Calculated properties

r²SCAN gives cubic W (space group Im3̄m) (one-dimensional strain normal to (111), laterally clamped) a length of the most stretched W–W bond at 15% tensile strain of 3.154 Å, a length of the most stretched W–W bond at 18% tensile strain of 3.236 Å, a length of the most stretched W–W bond at 21% tensile strain of 3.319 Å, a length of the most stretched W–W bond at 24% tensile strain of 3.401 Å, a length of the most stretched W–W bond at 27% tensile strain of 3.483 Å and a length of the most stretched W–W bond at 30% tensile strain of 3.565 Å.
PW6B95-D3(BJ)//ωB97X-D3(BJ) gives the gas-phase reaction HfCp2Cl2 + Si(NH2)3 → HfCp2Cl + SiCl(NH2)3 (second reactant: a molecular model of a K centre, which is a threefold Si with an unpaired electron; surface modeled: silicon nitride) (remark: not checked against measurements; a far lower saddle may exist; strong spin-orbit coupling is left out) a 298 K activation enthalpy for the doublet channel measured from the separated-reactant asymptote of 3.1 kJ mol⁻¹.
LDA on r2SCAN+rVV10 geometries gives an unsupported 5-cation-layer (111) slab cleaved from ferroelectric o-Hf₀.₅Zr₀.₅O₂ (Pca21) (c-axis polarization, alternating hafnium and zirconium planes, uptake of 1 OH⁻ per 45 Å² on the positive face and as many H⁺ on the negative face) (remark: not checked against measurements) a surface energy γ (mean of both faces, relative to the crystal and free H2O at 0 K) of 1.13 J/m², an E − E_ref (ref.: bulk monoclinic P21/c with isolated H₂O at 0 K) of 364.6 meV per cation, a parent-crystal ΔE vs. bulk monoclinic (P21/c) of 43.3 meV per cation and a H₂O adsorption energy per pair of charges placed on the faces, relative to the clean slab (negative if exothermic) of -2.585 eV.
ωB97M-V//ωB97X-D3(BJ) predicts that the gas-phase dissociative ionization e⁻ + SiMe3(vinyl) → SiMe2(vinyl) + CH3⁺ + 2 e⁻ (remark: not checked against measurements) has a thermodynamic energy threshold E_thr at 0 K of 13.68 eV.
HSE06 on r2SCAN geometries gives an O atom (bonded to 1 In, 1 Ga and 2 Zn at 1.86 to 2.46 Å) in amorphous InGaZnO_x (In/Ga/Zn molar ratio 1/1/4) (defect-free quenched configuration #4) (remark: such values missed their lab check; a learned potential made the glass) a ¹⁷O C_Q of -3.12 MHz.
r²SCAN gives F bound to a monovacancy in cubic Ta (space group Im3̄m) (relative to the vacancy-free host, F adjacent to 5 Ta, HF as F source and H₂ as by-product) (remark: not checked against measurements) a solution energy without ZPE correction of 2.16 eV and a solution energy E_sol including zero-point energy of 2.09 eV.
ωB97M-V//r2SCAN+rVV10 predicts that the reaction Zn* + SiF4(g) → [1 Si in Zn's place, with 2 F adsorbed]* + ZnF2(g) at a top Zn atom (originally bonded to 3 O) on bare wurtzite ZnO(10-10) (1.34 nm² cell) (remark: not checked against measurements) has a conversion-step reaction energy (negative = exothermic) of 0.43 eV.
r2SCAN+rVV10 gives the reaction Si-Si + HF → Si-F + H-Si of one molecule with one Si-Si bond in a-SiC:H (42 at.% H, Si₄₀C₄₄H₆₀) (at one 2.4 Å bond picked as typical, with the attacked Si bonded to 1 H, 1 C and 2 Si, and the leaving Si to 3 C and 1 Si at angles of 89°, 111° and 119° to the bond, at the transition state) (remark: the glass is a bond-switching model; other bonds change too; the highest of 2 saddles) an attacked-Si Bader charge of 1.51 e, a Bader charge on the leaving Si atom of 2.52 e, a Bader charge of the fluorine from the molecule of -0.75 e and a net Bader charge on the transferring H of -0.34 e.